Computed values

Task: estimate the r2SCAN+U result for NaCa$_{2}$PuBr$_{8}$ in #10.
Answer: plutonium 6d occupation number per atom 1.8, plutonium 5f occupation number per atom 5.2, centre of gravity of the occupied Pu 5f states with respect to the top of the valence band -0.55 eV, bromine 4p occupation number per atom 5.6 and centre of gravity of the occupied Br 4p states with respect to the top of the valence band -1.77 eV

Q: What does r2SCAN+rVV10 give for RuIrTe$_{6}$ in #2?
A: The ruthenium 4d occupation number per atom is 7.5, the band center ε_4d − E$_{F}$ of occupied Ru states is -2.42 eV, the iridium 5d occupation number per atom is 8.1, the band center ε_5d − E$_{F}$ of occupied Ir states is -3.18 eV, the tellurium 5s occupation number per atom is 1.9 and the band center ε_5s − E$_{F}$ of occupied Te states is -11.64 eV.

Task: estimate the r²SCAN result for BaSr4InAl5 in P-6m2.
Answer: aluminum 3p occupation number per atom 2.6 and band center ε_3p − E$_{F}$ of occupied Al states -2.28 eV

Task: estimate the r²SCAN result for Pd$_{2}$CuGe$_{4}$ in #166.
Answer: palladium 4d occupation number per atom 9.2, band center ε_4d − E$_{F}$ of occupied Pd states -4.02 eV, copper 3d occupation number per atom 9.7, band center ε_3d − E$_{F}$ of occupied Cu states -3.57 eV, germanium 4s occupation number per atom 1.5 and band center ε_4s − E$_{F}$ of occupied Ge states -8.47 eV

Q: What does r²SCAN give for HoNiIn in #189?
A: The indium 5p occupation number per atom is 2.3 and the band center ε_5p − E$_{F}$ of occupied In states is -2.53 eV.

Task: estimate the r²SCAN result for SrIrZn$_{2}$Ga in #123.
Answer: gallium 4p occupation number per atom 2.8 and band center ε_4p − E$_{F}$ of occupied Ga states -3.05 eV

Q: What does r²SCAN give for BaLa$_{4}$Ti$_{4}$O$_{15}$ in #158?
A: The barium 5p occupation number per atom is 5.9, the centre of gravity of the occupied Ba 5p states with respect to the top of the valence band is -9.97 eV, the lanthanum 5d occupation number per atom is 1.1, the centre of gravity of the occupied La 5d states with respect to the top of the valence band is -2.42 eV, the lanthanum 4f occupation number per atom is 0.2 and the centre of gravity of the occupied La 4f states with respect to the top of the valence band is -1.45 eV.

Q: What does r²SCAN give for ZrPtAl in #62?
A: The zirconium 4d occupation number per atom is 2.9, the band center ε_4d − E$_{F}$ of occupied Zr states is -2.47 eV, the platinum 5d occupation number per atom is 8.9, the band center ε_5d − E$_{F}$ of occupied Pt states is -4.29 eV, the aluminum 3p occupation number per atom is 2.4 and the band center ε_3p − E$_{F}$ of occupied Al states is -3.26 eV.

Task: estimate the r²SCAN result for Cs$_{2}$RbIrO$_{4}$ in #119.
Answer: oxygen 2p occupation number per atom 5.0 and centre of gravity of the occupied O 2p states with respect to the top of the valence band -2.78 eV

Task: estimate the r²SCAN result for Ta3MnB7 in Cmcm.
Answer: tantalum 5d occupation number per atom 3.9, band center ε_5d − E$_{F}$ of occupied Ta states -4.54 eV, manganese 3d occupation number per atom 5.9, band center ε_3d − E$_{F}$ of occupied Mn states -2.52 eV, boron 2p occupation number per atom 2.6 and band center ε_2p − E$_{F}$ of occupied B states -6.35 eV

Task: estimate the r²SCAN result for LiCa$_{2}$Pt$_{4}$Si$_{3}$ in #115.
Answer: platinum 5d occupation number per atom 9.1, band center ε_5d − E$_{F}$ of occupied Pt states -4.07 eV, silicon 3p occupation number per atom 3.1 and band center ε_3p − E$_{F}$ of occupied Si states -3.96 eV

Task: estimate the r²SCAN result for CoZn$_{6}$ in #65.
Answer: cobalt 3d occupation number per atom 8.2, band center ε_3d − E$_{F}$ of occupied Co states -1.82 eV, zinc 3d occupation number per atom 10 and band center ε_3d − E$_{F}$ of occupied Zn states -7.65 eV

Task: estimate the r²SCAN result for Sc$_{3}$SnN in #221.
Answer: scandium 3d occupation number per atom 1.8, band center ε_3d − E$_{F}$ of occupied Sc states -2.57 eV, tin 5s occupation number per atom 1.4, band center ε_5s − E$_{F}$ of occupied Sn states -8.58 eV, tin 5p occupation number per atom 3.4 and band center ε_5p − E$_{F}$ of occupied Sn states -3.12 eV

Task: estimate the r²SCAN result for Y$_{2}$Cr$_{2}$Ni$_{15}$ in #166.
Answer: yttrium 4d occupation number per atom 2.3, band center ε_4d − E$_{F}$ of occupied Y states -2.81 eV, chromium 3d occupation number per atom 5.1, band center ε_3d − E$_{F}$ of occupied Cr states -2.25 eV, nickel 3d occupation number per atom 8.8 and band center ε_3d − E$_{F}$ of occupied Ni states -2.09 eV

Q: What does r²SCAN give for ScAu4ZnAl2 in R-3m?
A: The aluminum 3p occupation number per atom is 2.7 and the band center ε_3p − E$_{F}$ of occupied Al states is -4.03 eV.

Task: estimate the r²SCAN result for ScZr$_{2}$Si$_{2}$ in #127.
Answer: scandium 3d occupation number per atom 1.8, band center ε_3d − E$_{F}$ of occupied Sc states -1.33 eV, zirconium 4d occupation number per atom 3.2, band center ε_4d − E$_{F}$ of occupied Zr states -1.86 eV, silicon 3p occupation number per atom 3.0 and band center ε_3p − E$_{F}$ of occupied Si states -2.88 eV

Q: What does r²SCAN give for CaZnGe$_{2}$O$_{6}$ in #15?
A: The oxygen 2p occupation number per atom is 5.2 and the centre of gravity of the occupied O 2p states with respect to the top of the valence band is -1.99 eV.

Q: What does r²SCAN give for CuPS in #62?
A: The copper 3d occupation number per atom is 9.7, the band center ε_3d − E$_{F}$ of occupied Cu states is -2.99 eV, the phosphorus 3p occupation number per atom is 3.3, the sulfur 3p occupation number per atom is 4.7 and the band center ε_3p − E$_{F}$ of occupied S states is -4.87 eV.

Task: estimate the r2SCAN+rVV10 result for C$_{9}$H$_{12}$ClN$_{3}$O$_{3}$Zn in #2.
Answer: nitrogen 2p occupation number per atom 3.6, centre of gravity of the occupied N 2p states with respect to the top of the valence band -5.99 eV, hydrogen 1s occupation number per atom 0.6, centre of gravity of the occupied H 1s states with respect to the top of the valence band -6.26 eV, zinc 3d occupation number per atom 10 and centre of gravity of the occupied Zn 3d states with respect to the top of the valence band -5.39 eV

Q: What does r²SCAN give for Mg$_{2}$Ni$_{5}$P$_{3}$ in #36?
A: The nickel 3d occupation number per atom is 8.9, the band center ε_3d − E$_{F}$ of occupied Ni states is -2.35 eV, the phosphorus 3p occupation number per atom is 4.2 and the band center ε_3p − E$_{F}$ of occupied P states is -5.22 eV.

Q: What does r²SCAN give for La$_{2}$Au$_{2}$As$_{3}$ in #12?
A: The lanthanum 5d occupation number per atom is 2.0, the lanthanum 4f occupation number per atom is 0.2, the band center ε_4f − E$_{F}$ of occupied La states is -2.06 eV, the gold 5d occupation number per atom is 9.6, the band center ε_5d − E$_{F}$ of occupied Au states is -4.83 eV and the arsenic 4s occupation number per atom is 1.6.

Task: estimate the r²SCAN result for Ho3Cu3Sb4 in I-43d.
Answer: holmium 5d occupation number per atom 2.2, centre of gravity of the occupied Ho 5d states with respect to the top of the valence band -2.87 eV, copper 3d occupation number per atom 9.7, centre of gravity of the occupied Cu 3d states with respect to the top of the valence band -3.62 eV, antimony 5s occupation number per atom 1.6 and centre of gravity of the occupied Sb 5s states with respect to the top of the valence band -9.58 eV

Q: What does r2SCAN+rVV10 give for Cu$_{2}$GaAlTe$_{4}$ in #82?
A: The tellurium 5s occupation number per atom is 1.7, the centre of gravity of the occupied Te 5s states with respect to the top of the valence band is -11.88 eV, the tellurium 5p occupation number per atom is 4.5 and the centre of gravity of the occupied Te 5p states with respect to the top of the valence band is -3.39 eV.

Q: What does r²SCAN give for Y$_{2}$Pd$_{12}$Sn$_{7}$ in #147?
A: The yttrium 4d occupation number per atom is 2.0, the band center ε_4d − E$_{F}$ of occupied Y states is -2.41 eV, the palladium 4d occupation number per atom is 9.4, the band center ε_4d − E$_{F}$ of occupied Pd states is -3.31 eV, the tin 5s occupation number per atom is 1.4 and the band center ε_5s − E$_{F}$ of occupied Sn states is -8.16 eV.

Q: What does r²SCAN give for Ag$_{2}$As$_{3}$Se$_{6}$ in #12?
A: The silver 4d occupation number per atom is 9.8, the band center ε_4d − E$_{F}$ of occupied Ag states is -4.01 eV, the arsenic 4s occupation number per atom is 1.9, the band center ε_4s − E$_{F}$ of occupied As states is -10.47 eV, the arsenic 4p occupation number per atom is 2.7 and the selenium 4p occupation number per atom is 4.4.

Task: estimate the r2SCAN+rVV10 result for Sc2Br3 in C2/m.
Answer: scandium 3d occupation number per atom 1.7, centre of gravity of the occupied Sc 3d states with respect to the top of the valence band -2.04 eV, bromine 4p occupation number per atom 5.4 and centre of gravity of the occupied Br 4p states with respect to the top of the valence band -4.71 eV

Q: What does r²SCAN give for AuRh$_{2}$Se$_{4}$ in #227?
A: The gold 5d occupation number per atom is 9.5, the band center ε_5d − E$_{F}$ of occupied Au states is -4.08 eV, the rhodium 4d occupation number per atom is 8.0, the band center ε_4d − E$_{F}$ of occupied Rh states is -2.64 eV, the selenium 4p occupation number per atom is 4.3 and the band center ε_4p − E$_{F}$ of occupied Se states is -3.77 eV.

Task: estimate the r2SCAN+rVV10 result for Sr$_{3}$As$_{2}$O in #55.
Answer: arsenic 4s occupation number per atom 1.7, centre of gravity of the occupied As 4s states with respect to the top of the valence band -10.16 eV, arsenic 4p occupation number per atom 4.5, centre of gravity of the occupied As 4p states with respect to the top of the valence band -2.06 eV, oxygen 2p occupation number per atom 5.4 and centre of gravity of the occupied O 2p states with respect to the top of the valence band -2.60 eV

Task: estimate the r²SCAN result for Cu6CoSnS8 in F-43m.
Answer: tin 5p occupation number per atom 2.0, sulfur 3p occupation number per atom 4.8 and band center ε_3p − E$_{F}$ of occupied S states -3.76 eV

Q: What does r²SCAN give for BaCu$_{2}$F$_{8}$ in #82?
A: The barium 5p occupation number per atom is 6.0, the centre of gravity of the occupied Ba 5p states with respect to the top of the valence band is -8.63 eV, the copper 3d occupation number per atom is 8.8, the centre of gravity of the occupied Cu 3d states with respect to the top of the valence band is -2.11 eV, the fluorine 2p occupation number per atom is 5.6 and the centre of gravity of the occupied F 2p states with respect to the top of the valence band is -2.01 eV.

Q: What does r2SCAN+U give for MnGa$_{2}$WO$_{8}$ in #65?
A: The manganese 3d occupation number per atom is 4.8, the centre of gravity of the occupied Mn 3d states with respect to the top of the valence band is -4.22 eV, the gallium 4s occupation number per atom is 0.5, the centre of gravity of the occupied Ga 4s states with respect to the top of the valence band is -6.18 eV, the gallium 4p occupation number per atom is 0.7 and the centre of gravity of the occupied Ga 4p states with respect to the top of the valence band is -4.23 eV.

Task: estimate the r²SCAN result for L12 YIn$_{3}$.
Answer: yttrium 4d occupation number per atom 2.4, band center ε_4d − E$_{F}$ of occupied Y states -2.20 eV, indium 5s occupation number per atom 1.1, band center ε_5s − E$_{F}$ of occupied In states -5.52 eV, indium 5p occupation number per atom 2.0 and band center ε_5p − E$_{F}$ of occupied In states -3.12 eV